DFT results

Crystal, Space group, Method, Result
MnGaAm2O6, P21/c, r2SCAN+U, field gradient Vzz (Mn) -4.17 ×10²¹ V/m²; field gradient's asymmetry (Mn) 0.14; quadrupole coupling size (Mn) 33.3 MHz; highest NQR line (Mn) 9.94 MHz; field gradient Vzz (Ga) -9.42 ×10²¹ V/m²; field gradient's asymmetry (Ga) 0.65
Ca5MgAg6, Immm, r2SCAN, field gradient Vzz (Mg) 0.42 ×10²¹ V/m²; field gradient's asymmetry (Mg) 0.50; quadrupole coupling size (Mg) 2.02 MHz; highest NQR line (Mg) 0.579 MHz